Calculations on HfCl4 adsorbed on a full inhibitor layer of pivalic acid (bound by tBuCOOH + OH* → C5H9O2* + H2O; 3.3 per nm²), less one molecule per cell, on a-HfO₂ slab with 6.7 surface OH per nm² (1.19 nm² of surface per supercell) with transition-state theory on ωB97M-V//r2SCAN+rVV10 (remark: not checked against measurements; one patch of a glass that a learned potential made; with estimated vibrations) yield a Arrhenius activation energy of molecular desorption (250 °C) of 2.11 eV, a log10 of the rate constant of molecular desorption in s⁻¹ (150 °C) of -6.9, a log10 of the rate constant of molecular desorption in s⁻¹ (250 °C) of -2.1 and a log10 of the rate constant of molecular desorption in s⁻¹ (350 °C) of 1.1.